DFT results

chlorinated α-phase Al2O3(0001) bearing 5.1 terminal chlorine (Cl) and 5.1 bridging OH groups per nm², surface Al atom (bonded to 3 O and 2 Cl; 1.9 Å below the adsorbate-free surface's top heavy atom) beside the adsorbed product of the step O-H* + Zr(NMe2)4 → O-Zr(NMe2)3* + HNMe2, coverage 0.73 per nm²; r2SCAN ΔSCF on r2SCAN+rVV10 geometries (remark: its lab check passed, but had no case like this; its calibration, in a metal, may not carry over; the product may have lower forms); BE(Al 2p3/2) relative to E_vac of the surface prior to adsorption (single-line experimental calibration): 81.41 eV
bare Al(111), surface Al atom (bonded to 9 Al, and to O of the adsorbate; level with the adsorbate-free surface's top heavy atom; one of 2 alike) beside reacted Mo(CO)6 (split into C6MoO5 (on Al) and O (on Al)), coverage 0.91 per nm²; PBEsol ΔSCF on r2SCAN+rVV10 geometries (remark: its lab check passed, but had no case like this; other products may be lower); Al 2p3/2 BE (vs. EF, one-point calibration to experiment): 73.07 eV; Al 2p3/2 core-level shift with respect to the substrate line: 0.43 eV
AlN(0001), with three F for every four top Al atoms, surface Al atom (bonded to 3 N, and to C of the adsorbate; 1.7 Å below the adsorbate-free surface's top heavy atom; Al-N 1.88 Å, Al-adsorbate C 2.13 Å) beside intact adsorbed GaMe3, coverage 1.00 per nm²; PBEsol ΔSCF on r2SCAN+rVV10 geometries (remark: its lab check passed, but had no case like this; the slab has an unscreened polarization field; the slab's own field lowers the top's lines by roughly 0.55 eV against the substrate's; its calibration, in a metal, may not carry over; at best metastable, as a reacted form is lower; a bond of the surface opens); BE(Al 2p3/2) relative to E_vac of the surface prior to adsorption (single-line experimental calibration): 80.20 eV